Calculated properties

Calculations on a neutral missing N atom (site 1 of 3) in PbN3Cl (P21/m) (40-atom supercell, referenced to the pure elements) with mBEEF (remark: doubtful: it includes the strain energy of another functional's geometry) yield a defect formation energy of -0.02 eV.

Calculations on a neutral missing Co atom (next to 4 Al and 4 Ga) in Co4GaAl3 intermetallic (Pmmm) (32-atom supercell, referenced to the pure elements) with hybrid DFT (HSE06) (remark: doubtful: it includes the strain energy of another functional's geometry) yield a defect formation energy of 0.42 eV.

With r2SCAN+D4, we obtain for a neutral In-on-Ga antisite defect in indium gallium arsenide In3GaAs4 (P-4m2) (32-atom supercell, referenced to the pure elements) (remark: doubtful: it includes the strain energy of another functional's geometry) a defect formation energy of -0.04 eV.

Calculations on neutral H in an interstitial position in lithium strontium ruthenium oxide LiSr3Ru2O9 (P-3) (45-atom supercell, referenced to the pure elements) with DFT (r2SCAN) yield a defect formation energy of -0.76 eV.